Calculated properties

BaMoP$_{2}$O$_{8}$ in P$\bar{3}$m1
functional: PBEsol
formation energy per atom: -2.44 eV per atom

CaIn intermetallic in I4/mmm
functional: PET-OMat-S (machine-learned potential)
formation energy per atom: -0.49 eV per atom

Ta3AlC2 in P63/mmc
functional: PBE
remark: doubtful: it includes the strain energy of another functional's geometry
formation energy per atom: -0.62 eV per atom

strontium titanium tin oxide Sr$_{2}$TiSnO$_{6}$ in I4/m
functional: PBE
formation energy per atom: -2.66 eV per atom

Zr3TiO8 in I-42m
functional: MACE-MPA-0 (machine-learned potential)
formation energy per atom: -3.42 eV per atom

SiGe in I$\bar{4}$m2
functional: LAK
formation energy per atom: 0.64 eV per atom

niobium vanadium nitride NbVN$_{2}$ in Pmm2
functional: r2SCAN
formation energy per atom: -1.27 eV per atom

AgCuPdAl intermetallic in F$\bar{4}$3m
functional: PBEsol
formation energy per atom: -0.34 eV per atom